Calculated properties

- amorphous In-Zn oxide (In:Zn = 1:1), In atom (bonded to 6 O at 2.02 to 2.41 Å), defect-free, quenched sample 4: LAK on r2SCAN geometries (remark: such values missed their lab check, which had only other elements; a learned potential made the glass) ¹¹⁵In quadrupolar coupling constant C_Q -337 MHz
- second intermediate in the aqueous cleavage of the Si-O bond of Si(OH)2-O in the ring Si(OH)2O(SiH2O)2 (a cluster model of strained SiO2) by water (helped by H3PO4), 3 further explicit waters, etchant at 1 mol/L, associative path; at this point: adduct: B3LYP-D4/C-PCM length of the Si–O bond to the leaving group 1.665 Å
- pristine TiN(100), ordered monolayer of the amine C18H39N (R-NH2 → RNH2*, R = octadecyl), 3.74 molecules per square nanometre, with 1 in the computational cell: optB88-vdW on rev-vdW-DF2 geometries (remark: this kind of calculation missed its lab check; such changes were mostly too negative; noisy by about 0.05 eV) ΔWF upon coating -1.50 eV
- nonpolar orthorhombic Pbcn polymorph of HfO₂ in which La occupies 3.12% and Al occupies 3.12% of the metal sites while vacancies on 1.56% of the O sites maintain electroneutrality, fully relaxed, single Hf₃₀LaAlO₆₃ SQS: r2SCAN+rVV10 (remark: not checked against measurements) shortest pseudocubic lattice parameter 4.922 Å, middle pseudocubic lattice parameter 5.187 Å, longest pseudocubic lattice parameter 5.654 Å